First-principles data

Crystal & Space group & measured & Functional & Bulk modulus [GPa] \\
\hline
tetragonal MoSi & P4/nmm, No. 129 & - & r2SCAN & 234 \\
tetragonal AlCd$_{2}$AgTe$_{4}$ & I$\bar{4}$2m, No. 121 & - & r2SCAN+rVV10 & 46 \\
hexagonal Re$_{4}$WC$_{2}$N & P$\bar{6}$m2, No. 187 & - & r2SCAN & 417 \\
GaN & - & bulk modulus 210 GPa (wurtzite, Brillouin scattering) & r2SCAN+rVV10 & 201 \\
triclinic SbB$_{2}$O$_{2}$F$_{5}$ & P$\bar{1}$, No. 2 & - & r2SCAN & 15 \\
rhombohedral MoZnO$_{3}$ & R$\bar{3}$c, No. 167 & - & r2SCAN+U & 208 \\
tetragonal Ru$_{18}$Fe$_{2}$Ti$_{9}$B$_{8}$ & P4/mbm, No. 127 & - & r2SCAN & 260 \\
Mo2FeCoPt4 & P4/mmm & - & r2SCAN & 252 \\
rhombohedral BeNO$_{3}$F & R3, No. 146 & - & r2SCAN+rVV10 & 8 \\
trigonal IrScH$_{3}$ & P$\bar{3}$m1, No. 164 & - & r2SCAN & 95 \\
monoclinic HgNaAs & P2$_{1}$/m, No. 11 & - & r2SCAN+rVV10 & 21 \\
trigonal SiO$_{2}$ & P3$_{1}$21, No. 152 & bulk modulus 38 GPa (trigonal, polycrystal, 293 K) & r2SCAN+rVV10 & 43 \\